DFT results

We ran DFT (PBEsol) on ordered Cs0.5K0.5AuCl4 [C2] (remark: doubtful) and found that its electron effective mass m* is 6.42 m0.